Formula  Symmetry  System  Functional  Change in volume [%]
LaGdNi4Ga2  P-6m2  at 4 GPa  DFT (PBEsol)  -4.093
Co3Ni2Cu2  R3m  under an applied pressure of 9 GPa  r2SCAN meta-GGA  -4.084
Fe5Pt4Ni4  I4/m  under an applied pressure of 4 GPa  DFT (PBEsol)  -1.786
Ni2In-type BaF2  -  under an applied pressure of 4 GPa  r2SCAN meta-GGA  -5.478
Ru2PtAl3  P4/mmm  under an applied pressure of 10 GPa  r2SCAN meta-GGA  -4.096
Pb3HgTe4  P4/mmm  under an applied pressure of 8 GPa  r2SCAN meta-GGA  -12.90
Li2SrGeSe4  I-42m  under an applied pressure of 2 GPa  HSE06 hybrid DFT  -4.910
ordered Mo0.5W0.5Ir3Ge4  R3  under an applied pressure of 16 GPa  r2SCAN meta-GGA  -9.166